r2SCAN meta-GGA predicts that migration of the F interstitial in VSi₂ (P6₂22) (at the highest-energy transition state for diffusion along [001], F coordinated by 2 Si and 1 V) has a vibrational energy ħω of F in the fixed host (lower of two modes across the path) of 43 meV and a vibrational energy ħω of F in the fixed host (higher of two modes across the path) of 69 meV.